1. RbYbO2 (R-3m, No. 166): DFT-HSE06 (remark: 4f levels left out) calculated lowest direct bandgap 5.363 eV
2. C16H8F2N2S2 (P2_1/c, No. 14): PBEsol0 calculated electronic band gap 1.5 eV
3. ScBiO3 (P-1, No. 2): DFT-r2SCAN mh* (harmonic average over directions) 2.852 m_0
4. MnCoNi4 (Pmmm, No. 47): DFT-r2SCAN net magnetization 1.3 μB/atom
5. V2CoSn (Immm, No. 71): DFT-PBEsol cell volume per atom 14 Å3/atom
6. SnSi6C3Ge4 (R3m, No. 160): DFT-PBEsol cell volume per atom 17 Å3/atom
7. UWB4 (Cmmm, No. 65), (001) in-plane biaxial strain of +3%: AM05+SOC (remark: doubtful) net magnetization 0.0 μB/atom
8. In2STe2 (Imm2, No. 44): PET-OMAD-S (machine-learned potential) G_VRH 13.62 GPa, modulus of elasticity (Hill average) 33.65 GPa, polycrystalline Poisson's ratio ν (Hill average) 0.235, isotropic aggregate VP 2.696 km/s, speed of sound (shear waves, polycrystal) 1.587 km/s, ΘD (elastic) 165.4 K
9. In3Ag2Co2Sb3 (P3m1, No. 156), at a pressure of 4 GPa: DFT-HSE06 calculated electronic band gap 0.0 eV
10. HfSiO4 (Cmmm, No. 65): DFT-PBEsol mh* (harmonic average over directions) 1.646 m_0
11. Ti2W7 (P-3m1, No. 164), +3.6% axial strain along [1-100] at fixed cross-section: DFT-PBEsol density of states within about 0.2 eV of the Fermi energy 0.711 states/eV per atom, strain energy Es 21.41 meV atom⁻¹, uniaxial normal stress (compression negative) 12.11 GPa
12. bcc Nb: LDA+SOC bulk modulus 189 GPa; vs measured: bulk modulus 170.3 GPa (bcc, polycrystal, 298 K)
13. chalcopyrite MgGeAs2, at a pressure of 1 GPa: DFT-HSE06 calculated electronic band gap 1.6 eV
14. NaCl-type GaTe, at a pressure of 2 GPa: HISS calculated electronic band gap 0.0 eV; vs measured: GaTe (layered, C2/m) at ambient pressure: band gap 1.8 eV (0 K)
15. YSc2Al2N5 (C2/m, No. 12), (001) in-plane biaxial strain of -1%: DFT-r2SCAN (remark: doubtful) effective mass of electrons 0.39 m_0
16. CaBi2O6 (P-31m, No. 162): DFT-PBEsol heat of formation -1.4 eV per atom
17. Ti2V3Fe (R-3m, No. 166): DFT (LDA) cell volume per atom 13 Å3/atom
18. C6H11NO5 (P1, No. 1): MS-PBEl calculated electronic band gap 5.4 eV
19. Mo6Co7 (R-3m, No. 166): r2SCAN+rVV10 heat of formation 0.1 eV per atom
20. C4HClN2S2 (P2_1/c, No. 14), at a pressure of 1.5 GPa: HSEsol calculated electronic band gap 2.2 eV
21. Co5Cu4 (I4/mmm, No. 139): PBEsol+DMFT largest local d moment surviving at long times in the paramagnet 1.218 Bohr magnetons, largest equal-time local magnetic moment of any d shell 1.716 Bohr magnetons, mass enhancement factor 3.706
22. Cr3CP (Cmcm, No. 63), opposite spins on successive (100) layers: DFT-PBEsol calculated density 6.496 g/cc, mean NN distance 1.999 angstrom
23. Ti3Pt (Pm-3m, No. 221): RPA@PBEsol (remark: doubtful: it includes the strain energy of another functional's geometry) heat of formation -0.5 eV per atom
24. Ta3Ag2 (I4/mmm): DFT-PBEsol cell volume per atom 17 Å3/atom
25. Ge2Bi2Se5 (Cm, No. 8): DFT-HSE06 mean first-shell distance at the Se site 2.926 angstrom
26. KAlHfTiO6 (F-43m, No. 216): TASK density of states within about 0.2 eV of the Fermi energy 0.259 states/eV per atom
27. Sr2Cu2Al (R-3m, No. 166): optB88-vdW (remark: doubtful: it includes the strain energy of another functional's geometry) heat of formation -0.2 eV per atom
28. Ti5Co4Ag (P4/mmm, No. 123): DFT-PBEsol (remark: doubtful) net magnetization 0.3 μB/atom
29. ZnO (P3m1, No. 156): DFT-HSE06 power reflection coefficient at 589 nm 11.86 %, refractive index at a wavelength of 589 nm 2.050, extinction coefficient k at 589 nm 0.000, refractive index at a wavelength of 193 nm 1.887, extinction coefficient k at 193 nm 0.333; vs measured: ZnO (phase not stated): refractive index 2.01 (single value)
30. MoC (P6_3/mmc, No. 194): DFT-r2SCAN cell volume per atom 12 Å3/atom
31. Ti5Pb (Cmmm, No. 65): MACE-MPA-0 (machine-learned potential) (remark: doubtful: it relaxed to a cell whose proportions differ from the given one's by over 8%) G_VRH 35.91 GPa, modulus of elasticity (Hill average) 97.11 GPa, polycrystalline Poisson's ratio ν (Hill average) 0.352, isotropic aggregate VP 4.832 km/s, speed of sound (shear waves, polycrystal) 2.308 km/s, ΘD (elastic) 293.1 K
32. CuPtPd4Au2 (I4/mmm): DFT-HSE06 calculated electronic band gap 0.0 eV